First-principles data

Pt2NiCo21 (space group No. 71), at 1.5 GPa by PBEsol → cell volume per atom 10.8 Å³ per atom
PbCuDy (space group No. 186) by PET-OMat-S (machine-learned potential) → enthalpy of formation -0.39 eV per atom
SnCuSr (space group No. 194) by PET-OMAD-S (machine-learned potential) → bulk modulus B 42 GPa
Ru4Y3Sb (space group No. 166) by r2SCAN → density ρ 8.848 g/cm³, mean nearest-neighbour distance 2.781 angstrom, length of lattice vector a 4.727 angstrom, cell parameter along the c axis 23.07 angstrom, avg. NN distance at the Y site (8 neighbors) 2.906 angstrom